Q: What does r2SCAN ΔSCF on r2SCAN+rVV10 geometries give for an N atom (in C9H22N3, which has no bond to the surface; bonded to 3 C) of reacted N,N'-diisopropyl-N'',N''-dimethylguanidine (turned into C9H22N3 (with H from the slab, with no bond to the surface)) on hydroxylated α-cristobalite SiO₂(101) (single silanols, 4.9 OH/nm²) (surface coverage 0.61 nm⁻²) (remark: not checked against measurements; other products may be lower)?
A: The core-level N 1s binding-energy shift (relative to N bonded to 3 C in gaseous Hguan) is 1.35 eV, the initial-state part of the N 1s shift (relative to N bonded to 3 C in gaseous Hguan) is 2.07 eV and the final-state (screening) part of the N 1s shift (relative to N bonded to 3 C in gaseous Hguan) is -0.72 eV.